Simulation summary

WMoSe4 (P-6m2), neutral Se interstitial, 24-atom cell; PBE+D3(BJ); max. displacement of host atoms: 0.324 Å
CuIrAl (Pmmm), neutral C interstitial, 24-atom cell; PBEsol; max. displacement of host atoms: 1.128 Å
aluminum chloride (R-3c), neutral native Al interstitial, 32-atom supercell; PBE; max. displacement of host atoms: 1.144 Å
CrMoCN (Pmm2), neutral O interstitial defect, 32-atom supercell; PBE; max. displacement of host atoms: 0.595 Å
delafossite ScCuO2 (R-3m), neutral Li interstitial defect, 28-atom supercell; PBEsol; max. displacement of host atoms: 0.478 Å
beta-SrSi2 (I41/amd), neutral O interstitial, 30-atom cell; PBE; max. displacement of host atoms: 0.247 Å
TaNb2C3 (P2/m), neutral H interstitial defect, 24-atom supercell; r²SCAN; max. displacement of host atoms: 0.158 Å
Sb2Se2Te (R-3m), neutral native Sb interstitial, 35-atom supercell; PBE+D3(BJ); max. displacement of host atoms: 0.730 Å